{"compound": "clean Co(0001) surface", "system": "surface Co atom (bonded to 9 Co, and to 2 C of the adsorbate; 0.2 Å above the adsorbate-free surface's top heavy atom; one of 2 alike) beside intact adsorbed RuCp2, adsorbed at an areal density of 1.19/nm²", "method": "r2SCAN+rVV10", "remark": "partly dissociated, with a bond stretched by over 18%; at best metastable, as a reacted form is lower", "min. Co-Co bond distance [angstrom]": 2.40, "longest Co-Co bond distance [angstrom]": 2.62, "shortest surface–adsorbate Co–C distance [angstrom]": 2.09, "length of the longest cobalt–carbon bond to the adsorbed species [angstrom]": 2.25}